{"compound": "monoclinic Rb₂PbSb₄Te₈", "space_group": "P2/m", "method": "r²SCAN, of the electrons alone", "birefringence Δn": 1.512, "refr. index": 3.989}
{"compound": "tetragonal Cs₂PdI₆ (cesium palladium iodide)", "space_group": "I4/mmm", "method": "r²SCAN, of the electrons alone, at long wavelengths", "birefringence Δn": 1.444, "refr. index": 2.888}
{"compound": "YBi2O4Cl", "space_group": "P4/mmm", "method": "r²SCAN, of the electrons alone", "birefringence Δn": 0.142, "refr. index": 2.266}
{"compound": "YGaS2", "space_group": "R-3m", "method": "r²SCAN, of the electrons alone, at long wavelengths", "birefringence Δn": 0.141, "refr. index": 2.747}
{"compound": "alpha-Na₃PS₄", "method": "r²SCAN, of the electrons alone, at long wavelengths", "birefringence Δn": 0.012, "refr. index": 1.984}
{"compound": "Rb2SnCl4", "space_group": "C2/m", "method": "r²SCAN, of the electrons alone, at long wavelengths", "birefringence Δn": 0.118, "refr. index": 1.791}
{"compound": "orthorhombic ScOBr", "space_group": "Pmmn", "method": "r²SCAN, of the electrons alone, at long wavelengths", "birefringence Δn": 0.214, "refr. index": 1.943}
{"compound": "tetragonal Rb₂TeI₂Br₄", "space_group": "I4/m", "method": "r²SCAN, of the electrons alone, at long wavelengths", "birefringence Δn": 0.192, "refr. index": 2.071}
{"compound": "rhombohedral AlCl₃F₆", "space_group": "R-3", "method": "HSE06, of the electrons alone, at long wavelengths", "birefringence Δn": 0.205, "refr. index": 1.415}
{"compound": "BiSbTeS2", "space_group": "R3m", "method": "r²SCAN, of the electrons alone, at long wavelengths", "birefringence Δn": 1.112, "refr. index": 4.140}
{"compound": "trigonal Na₂PtC₂ (sodium platinum carbide)", "space_group": "P-3m1", "method": "r²SCAN, of the electrons alone, at long wavelengths", "birefringence Δn": 2.351, "refr. index": 3.074}
{"compound": "monoclinic Li₂ZrCl₆", "method": "r²SCAN, of the electrons alone, at long wavelengths", "birefringence Δn": 0.098, "refr. index": 1.774}
{"compound": "tetragonal RbTlBr₄ (rubidium thallium bromide)", "space_group": "I4₁/a", "method": "r²SCAN, of the electrons alone, at long wavelengths", "birefringence Δn": 0.014}
{"compound": "orthorhombic Li₂TiO₃ (lithium titanium oxide)", "space_group": "Imm2", "method": "HSE06, of the electrons alone, at long wavelengths", "birefringence Δn": 0.319, "refr. index": 2.056}
{"compound": "triclinic Hg₂SnBr₆ (mercury tin bromide)", "space_group": "P-1", "method": "r²SCAN, of the electrons alone, at long wavelengths", "birefringence Δn": 0.463, "refr. index": 2.337}
{"compound": "trigonal KLiSiF₆", "space_group": "P312", "method": "r²SCAN, of the electrons alone, at long wavelengths", "birefringence Δn": 0.004, "refr. index": 1.341}
{"compound": "cubic PdSiSe", "space_group": "P2₁3", "method": "r²SCAN, of the electrons alone, at long wavelengths", "birefringence Δn": 0.000, "refr. index": 4.929}
{"compound": "hexagonal BaSrTh₂N₄ (barium strontium thorium nitride)", "space_group": "P-6m2", "method": "r²SCAN, of the electrons alone, at long wavelengths", "birefringence Δn": 0.072, "refr. index": 2.722}
{"compound": "monoclinic ScZr₂O₅Br", "space_group": "P2₁/m", "method": "r²SCAN, of the electrons alone, at long wavelengths", "birefringence Δn": 0.131, "refr. index": 2.109}
{"compound": "monoclinic Tl₂SeO₃", "space_group": "Cm", "method": "r²SCAN, of the electrons alone, at long wavelengths", "birefringence Δn": 0.110, "refr. index": 2.148}
{"compound": "hexagonal Ba₃AsN", "space_group": "P6₃/m", "method": "r²SCAN, of the electrons alone", "birefringence Δn": 0.100, "refr. index": 2.957}
{"compound": "LiAlI4", "space_group": "Pmn21", "method": "r²SCAN, of the electrons alone, at long wavelengths", "birefringence Δn": 0.038, "refr. index": 1.938}
{"compound": "triclinic Tl₄ZrS₄ (thallium zirconium sulfide)", "space_group": "P-1", "method": "r²SCAN, of the electrons alone, at long wavelengths", "birefringence Δn": 0.053, "refr. index": 3.027}
{"compound": "tetragonal RbTlI₂Br₂", "space_group": "I4mm", "method": "r²SCAN, of the electrons alone, at long wavelengths", "birefringence Δn": 0.802}
{"compound": "monoclinic Be₂AlF₇ (beryllium aluminum fluoride)", "space_group": "P2₁", "method": "r²SCAN, of the electrons alone, at long wavelengths", "birefringence Δn": 0.008, "refr. index": 1.334}
{"compound": "orthorhombic RaPb₂F₆ (radium lead fluoride)", "space_group": "Immm", "method": "r²SCAN, of the electrons alone", "birefringence Δn": 0.003, "refr. index": 1.695}
{"compound": "orthorhombic CsAuO₂ (cesium gold oxide)", "space_group": "Cmcm", "method": "HSE06, of the electrons alone, at long wavelengths", "birefringence Δn": 0.565, "refr. index": 1.779}
{"compound": "orthorhombic ZnSb₂O₃Cl₂", "space_group": "Pnma", "method": "r²SCAN, of the electrons alone, at long wavelengths", "birefringence Δn": 0.056, "refr. index": 1.986}
{"compound": "monoclinic RaSrMg₂S₄ (radium strontium magnesium sulfide)", "space_group": "Cm", "method": "r²SCAN, of the electrons alone, at long wavelengths", "birefringence Δn": 0.016, "refr. index": 2.086}
{"compound": "PbFCl-type CaBrF", "method": "r²SCAN, of the electrons alone, at long wavelengths", "birefringence Δn": 0.070, "refr. index": 1.761}
{"compound": "orthorhombic ZrCl₄ (zirconium chloride)", "space_group": "Fdd2", "method": "r²SCAN, of the electrons alone", "birefringence Δn": 0.119, "refr. index": 1.877}
{"compound": "monoclinic NaBeF₃ (sodium beryllium fluoride)", "space_group": "Cc", "method": "r²SCAN, of the electrons alone, at long wavelengths", "birefringence Δn": 0.007, "refr. index": 1.324}